First-principles data

Crystal  Symmetry  Theory  Remark  Electron effective mass [m0]
Zr5SSe9  P3m1  DFT-LDA  doubtful: the gap is so narrow that the bands may be inverted  0.45